Crystal & Space group & Theory & ΔE$_{f}$ [eV per atom] \\
\hline
Ti$_{2}$SrBaO$_{6}$ & P4mm & PBEsol & -3.25 \\
PbPd3S4 & Pmmm & LDA & -0.37 \\